Computed values

Compound & Space group & Case & Method & Remark & Result \\
\hline
sulvanite (VCu$_3$S$_4$) & - & Mg substituting for Cu ($\mathrm{Mg_{Cu}}$) & r²SCAN with HSE06 band edges & - & (+1/0) defect level above the top of the valence band 1.05 eV; (+1/0) defect level below the bottom of the conduction band 0.99 eV; (0/−1) defect level above the top of the valence band 1.65 eV; (0/−1) defect level below the bottom of the conduction band 0.38 eV \\
Ni$_5$Ge & C2/m, No. 12 & (001)-oriented surface, outermost layer half a layer of Ge, subsurface Ni & r2SCAN & - & Δz of surface Ge (positive away from the slab center) -0.20 Å \\
TiSrO$_3$ & Imma, No. 74 & Nd substituting for Sr ($\mathrm{Nd_{Sr}}$), at the defect's most favorable μ limit & r²SCAN with HSE06 band edges & By its imaginary polar vibration the perfect crystal would distort at 0 K, and these numbers are for the undistorted form & defect formation energy ΔH$_D$,q (q = +1, E$_F$ = E$_V$) -3.44 eV; defect formation energy ΔH$_D$,q (q = 0, E$_F$ = E$_V$) -0.05 eV \\
Ti2AlC MAX phase & P63/mmc & dilute F solute on C's site & r2SCAN & - & solution energy at the solubility limit 1.50 eV; relaxation volume ΔV$_{rel}$ -2.8 Å³ per solute atom \\
MgPd2Sb & Fm-3m & dilute Si solute & r2SCAN & it replaces Sb & solution energy at the solubility limit 0.41 eV; relaxation volume ΔV$_{rel}$ -8.2 Å³ per solute atom \\
Ba$_3$GeO & I4/mcm, No. 140 & (001)-oriented surface, outermost layer half a layer of Ba$_2$O, subsurface BaGe, from the bulk band edges & HSE06 & - & IP 2.01 eV \\
Hg$_2$AgBS$_4$ & Pmn2$_1$, No. 31 & Ag vacancy ($\mathrm{V_{Ag}}$) & r²SCAN with HSE06 band edges & further charges may be stable & (+3/+1) defect level above the top of the valence band 0.25 eV; (+3/+1) defect level below the bottom of the conduction band 1.39 eV; (+1/−1) defect level above the top of the valence band 0.36 eV; (+1/−1) defect level below the bottom of the conduction band 1.28 eV \\
VFe5 & P4/mmm & neutral V vacancy, V-rich & r2SCAN & ends as Fe on V's site beside a vacancy of Fe & formation enthalpy 2.50 eV \\
tuite (Ca$_3$P$_2$O$_8$) & - & Na substituting for Ca ($\mathrm{Na_{Ca}}$), 6c position, (x, y, z) = (0, 0, 0.2) & r²SCAN with HSE06 band edges & further charges may be stable & PL FWHM (300 K, electron capture, initial charge 0) 0.86 eV \\
Zn2MnPd2O8 & C2/m & (100) surface, ending in Zn over 4 O & r2SCAN & - & Δz of surface Zn (positive away from the slab center) -0.72 Å \\
SnZnCu$_2$Se$_4$ & I-42m, No. 121 & (101)-oriented surface, outermost layer half a layer of Zn, subsurface Se & r2SCAN & - & γ$_{surf}$ 0.54 J m-2 \\
Hg2SnSiP4 & I-4 & (001) surface, ending in half a plane of P over HgSi, from the bulk band edges & HSE06 & - & IP 5.70 eV \\
InSbS$_3$ & Pnma, No. 62 & (102)-oriented surface, outermost layer S, subsurface InSbS, from the bulk band edges & HSE06 & - & IP 6.53 eV \\
tetragonal double perovskite GaSr$_2$SbO$_6$ & - & Mg substituting for Ga ($\mathrm{Mg_{Ga}}$) & r²SCAN with HSE06 band edges & further charges may be stable & PL FWHM (300 K, electron capture, initial charge 0) 0.58 eV \\
PbVSbO6 & P312 & - & r2SCAN & - & cell volume per atom 13.7 Å3/atom \\
Cu2ZnSiTe2Se2 & C2 & (001) surface, ending in half a plane of Zn over Te, from the bulk band edges & HSE06 & - & CBM depth below vacuum 4.05 eV \\
SnHf$_3$O$_8$ & P2, No. 3 & Sn self-interstitial ($\mathrm{Sn_{i}}$), at the defect's most favorable μ limit & r²SCAN with HSE06 band edges & further charges may be stable & formation energy for E$_F$ in the middle of the band gap 3.05 eV \\
SnCaO$_3$ & Pnma, No. 62 & Li substituting for Ca ($\mathrm{Li_{Ca}}$), at the defect's most favorable μ limit & r²SCAN with HSE06 band edges & - & defect formation energy ΔH$_D$,q (q = +2, E$_F$ = E$_V$) 1.25 eV; defect formation energy ΔH$_D$,q (q = 0, E$_F$ = E$_V$) 2.01 eV; defect formation energy ΔH$_D$,q (q = -1, E$_F$ = E$_V$) 3.20 eV \\
monoclinic HfO2 & P21/c & Lu on Hf's site next to N on O's site & HSE06 & the host may rearrange around Lu_Hf–N_O(+3) & complex binding energy ($\mathrm{Lu_{Hf}}$ (q = -1) + $\mathrm{N_{O}}$ (q = +4) → ($\mathrm{Lu_{Hf}}$-$\mathrm{N_{O}}$) (q = +3), energy released on pairing) 1.16 eV \\
Al$_2$Pd$_4$YCa & P-6m2, No. 187 & neutral Ca vacancy ($\mathrm{V_{Ca}}$), in the calcium-rich limit & r2SCAN & - & energy of formation with atoms fixed at their unrelaxed positions 3.31 eV; change in total magnetic moment 0.0 μ_B \\
ilmenite-type LiNbO3 & R-3 & (0001) surface, ending in Li over 3 O, from the bulk band edges & HSE06 & - & IP 7.73 eV \\
SnAuPr & P6$_3$/mmc, No. 194 & (0001)-oriented surface, outermost layer half a layer of Pr, subsurface AuSn & r2SCAN & - & scalar surface stress ½ Tr f (positive if tensile) -0.1 N/m \\
GaSb$_3$Se$_6$ & Cmc2$_1$, No. 36 & - & r²SCAN+rVV10 & - & exfoliation energy (E$_{exf}$) 22.2 meV Å⁻²; E$_{exf}$ 89 meV/atom; rigid-layer exfoliation energy 26.8 meV Å⁻²; interlayer binding energy for an energetically more favourable stacking 22.9 meV Å⁻² \\
monoclinic Ga$_2$O$_3$ & - & Ca-vacancy pair ($\mathrm{Ca_{Ga}}$–$\mathrm{V_{Ga}}$) & HSE06 & Ca_Ga–v_Ga(-4) may not be converged; Ca_Ga–v_Ga can rearrange into a lower defect; shallow levels aren't counted & lowest stable charge state -4 e \\